trigonal caesium bismuth bromide, (0001) face, against: water by DD-RSH-CAM, as a correction to r2SCAN+rVV10 (remark: the crystal distorts in a learned potential) → ionisation energy by DD-RSH-CAM 7.04 eV, electron affinity by DD-RSH-CAM 2.99 eV
yavapaiite-type BaZr(PO4)2, (11-2) face by DD-RSH-CAM, as a correction to r2SCAN+rVV10 → ionisation energy by DD-RSH-CAM 10.38 eV, electron affinity by DD-RSH-CAM 1.68 eV
Ag2HgGeS4 [Pc], (010) face by DD-RSH-CAM, as a correction to r2SCAN+rVV10 → ionisation energy by DD-RSH-CAM 6.63 eV, electron affinity by DD-RSH-CAM 4.68 eV
diopside (calcium magnesium disilicate), (110) face by DD-RSH-CAM, as a correction to r2SCAN → ionisation energy by DD-RSH-CAM 10.09 eV, electron affinity by DD-RSH-CAM 0.83 eV
strontium zincate [Pnma], (101) face by DD-RSH-CAM, as a correction to r2SCAN → ionisation energy by DD-RSH-CAM 5.95 eV, electron affinity by DD-RSH-CAM 0.64 eV
cryolite-type sodium hexafluoroindate, (10-2) face by DD-RSH-CAM, as a correction to r2SCAN+rVV10 (remark: about 1.1 eV more on a face of like energy) → ionisation energy by DD-RSH-CAM 12.37 eV, electron affinity by DD-RSH-CAM 0.16 eV
Ga2TeSe2 [I4_1md], (110) face by DD-RSH-CAM, as a correction to r2SCAN+rVV10 → ionisation energy by DD-RSH-CAM 5.94 eV, electron affinity by DD-RSH-CAM 3.15 eV
Ruddlesden-Popper Ba2ZrO4 [I4/mmm], (001) face by DD-RSH-CAM, as a correction to r2SCAN+rVV10 → ionisation energy by DD-RSH-CAM 5.34 eV, electron affinity by DD-RSH-CAM -0.59 eV
BaSm2Mo4O16 [C2/c], (001) face by DD-RSH-CAM, as a correction to r2SCAN (remark: 4f levels left out) → ionisation energy by DD-RSH-CAM 8.28 eV, electron affinity by DD-RSH-CAM 1.66 eV
cubic tripotassium hexafluoroaluminate, (110) face by DD-RSH-CAM, as a correction to r2SCAN+rVV10 (remark: about 0.9 eV less on a face of like energy; a learned potential puts a cut that couldn't be used 0.05 J/m² lower; the crystal distorts in a learned potential) → ionisation energy by DD-RSH-CAM 12.58 eV, electron affinity by DD-RSH-CAM -0.94 eV
MgAl2GeN4 [Pmn2_1], (010) face by DD-RSH-CAM, as a correction to r2SCAN+rVV10 (remark: about 0.4 eV less on a face of like energy) → ionisation energy by DD-RSH-CAM 6.80 eV, electron affinity by DD-RSH-CAM 1.13 eV
Hg2CdSe2S [Cmc2_1], (100) face by DD-RSH-CAM, as a correction to r2SCAN+rVV10 → ionisation energy by DD-RSH-CAM 6.09 eV, electron affinity by DD-RSH-CAM 5.20 eV
Ba2SrTi2O7 [I4/mmm], (110) surface by DD-RSH-CAM, as a correction to r2SCAN+rVV10 → ionisation energy by DD-RSH-CAM 7.09 eV, electron affinity by DD-RSH-CAM 2.50 eV
dicalcium germanate [Imma], (001) face by DD-RSH-CAM, as a correction to r2SCAN+rVV10 (remark: about 1.3 eV less on a face of like energy) → ionisation energy by DD-RSH-CAM 8.14 eV, electron affinity by DD-RSH-CAM 1.36 eV
Ba3SeO6 [R-3], (01-12) face by DD-RSH-CAM, as a correction to r2SCAN (remark: from the mean of two faces 0.4 eV apart) → ionisation energy by DD-RSH-CAM 6.08 eV, electron affinity by DD-RSH-CAM -0.41 eV
Ba3In2O6 [I4/mmm], (001) face, against: water by DD-RSH-CAM, as a correction to r2SCAN → ionisation energy by DD-RSH-CAM 5.63 eV, electron affinity by DD-RSH-CAM 2.48 eV
sodalite-type C4A3, (110) face by DD-RSH-CAM, as a correction to r2SCAN (remark: a learned potential puts a cut that couldn't be used 0.45 J/m² lower) → ionisation energy by DD-RSH-CAM 9.22 eV, electron affinity by DD-RSH-CAM 1.23 eV
lanthanum(III) tungstate [C2/c], (010) face by DD-RSH-CAM, as a correction to r2SCAN → ionisation energy by DD-RSH-CAM 9.64 eV, electron affinity by DD-RSH-CAM 2.70 eV
cubic BaSnO3 [Pm-3m], (100) surface by DD-RSH-CAM, as a correction to r2SCAN+rVV10 (remark: from the mean of two faces 2.0 eV apart) → ionisation energy by DD-RSH-CAM 6.40 eV, electron affinity by DD-RSH-CAM 2.55 eV [experiment: BaSnO3 (Pm-3m): ionisation energy 7.01 eV, electron affinity 3.91 eV]
Cd(OH)F [Pmn21], (010) surface by DD-RSH-CAM, as a correction to r2SCAN+rVV10 → ionisation energy by DD-RSH-CAM 9.59 eV, electron affinity by DD-RSH-CAM 3.39 eV
wurtzite cadmium(II) selenide [P6_3mc], (11-20) face, atoms: as cut by DD-RSH-CAM, as a correction to r2SCAN → ionisation energy by DD-RSH-CAM 5.83 eV, electron affinity by DD-RSH-CAM 3.78 eV [experiment: CdSe (hexagonal, P63mc): electron affinity 4.95 eV; CdSe (wurtzite, P63mc): ionisation energy 6.5 eV]
calcite-type indium orthoborate, (10-14) face by DD-RSH-CAM, as a correction to r2SCAN+rVV10 → ionisation energy by DD-RSH-CAM 9.64 eV, electron affinity by DD-RSH-CAM 3.15 eV